DFT results

1. chalcopyrite SnMgAs2 in I-42d: PBE formation enthalpy -0.31 eV/atom
2. ordered NaBeAs0.5P0.5 in Pmma: HSEsol formation enthalpy -0.50 eV/atom
3. MnNiO3 in Im-3: r2SCAN formation enthalpy -1.45 eV/atom
4. ordered BiOI0.5Cl0.5 in P4mm: r²SCAN+rVV10 formation enthalpy -1.29 eV/atom
5. RhFeO4 in I4_1md: r²SCAN+U formation enthalpy -1.16 eV/atom
6. Rb4Fe3Cl12 in I4/mmm: r²SCAN+U+rVV10 formation enthalpy -1.64 eV/atom
7. Cs2FeScO4 in C2: r²SCAN+U formation enthalpy -2.38 eV/atom
8. MoVLiO6 in Cm: r²SCAN+U formation enthalpy -2.18 eV/atom
9. CrVO4-type gallium(III) phosphate: r²SCAN0 formation enthalpy -2.36 eV/atom; vs experiment: GaPO4 (trigonal, P3121): formation enthalpy -1413 kJ/mol
10. ThPd4Cu2O8 in I4/mmm: r2SCAN formation enthalpy -1.30 eV/atom
11. ordered Hf0.5Zr0.5FeH3 in Amm2: r2SCAN formation enthalpy -0.34 eV/atom
12. LiCaAl(OH)6 in P1: r²SCAN+rVV10 formation enthalpy -1.90 eV/atom